titanium chromium manganese carbide TiCrMnC in P4/nmm, no. 129; r²SCAN; shear modulus: 120 GPa; Young's modulus: 268 GPa
wurtzite indium bismuthide; r²SCAN+rVV10; shear modulus: 16 GPa; Young's modulus: 43 GPa
copper germanate in Pnma, no. 62; r²SCAN+U; shear modulus: 50 GPa; Young's modulus: 129 GPa
scandium molybdenum oxide ScMo3O6 in Ia-3, no. 206; r²SCAN+U; shear modulus: 67 GPa; Young's modulus: 179 GPa
AgBiNaO6Sn in C2, no. 5; r²SCAN; shear modulus: 33.5 GPa; Young's modulus: 85.6 GPa
iron gallium germanide FeGa2Ge in P4_2/mnm, no. 136; r²SCAN; shear modulus: 53 GPa; Young's modulus: 138 GPa
Co4Ga intermetallic in I4/m, no. 87; r²SCAN; shear modulus: 69 GPa; Young's modulus: 184 GPa
manganese zirconium oxide MnZrO3 in Pnma, no. 62; r²SCAN+U; shear modulus: 83 GPa; Young's modulus: 215 GPa
cubic boron arsenide; r²SCAN; shear modulus: 137 GPa; Young's modulus: 310 GPa; vs experimental value: shear modulus = 128 GPa (cubic), Young's modulus = 388 GPa (cubic, single crystal)
molybdenum(III) oxide in Fddd, no. 70; r²SCAN+U; shear modulus: 47 GPa; Young's modulus: 125 GPa
Ta2MnB2 in P4/mbm; r²SCAN; shear modulus: 205 GPa; Young's modulus: 485 GPa
wurtzite beryllium selenide; r²SCAN; shear modulus: 56 GPa; Young's modulus: 136 GPa
C3SiV6 in P2_1/m, no. 11; r²SCAN; shear modulus: 123 GPa; Young's modulus: 316 GPa
aluminum tungsten oxide Al2WO6 in P-31m, no. 162; r²SCAN; shear modulus: 185 GPa; Young's modulus: 452 GPa
copper cobalt oxide Cu2Co3O5 in P3m1, no. 156; r²SCAN+U; shear modulus: 63 GPa; Young's modulus: 170 GPa
strontium tin iodide Sr2SnI3 in P-3m1, no. 164; r²SCAN+rVV10; shear modulus: 8 GPa; Young's modulus: 22 GPa